compound  symmetry  method  bulk modulus [GPa]  experimental value
Co  Fm-3m  r2SCAN  213  bulk modulus = 187 GPa (fcc)
Ga2Hf5N3  R-3m, rhombohedral  r2SCAN  186  -
Y6RuO12  R-3, rhombohedral  r2SCAN  153  -
MgZrTi2  P4mm, tetragonal  r2SCAN  79  -
Ta2Nb2In  C2/m, monoclinic  r2SCAN  163  -
Ba2ScHfSe6  Fm-3m, cubic  r2SCAN+rVV10  62  -
AgNiInF6  P-31c, trigonal  r2SCAN+U  52  -
Ti5SiSb2  I4/mcm, tetragonal  r2SCAN  131  -
C3H9Br3P2  P21/c  r2SCAN+rVV10  12  -
YNiRu2Ga4  R-3m, rhombohedral  r2SCAN  130  -
Y2GaSi  Amm2, orthorhombic  r2SCAN  82  -
Fe6NiPt  Cmmm, orthorhombic  r2SCAN  191  -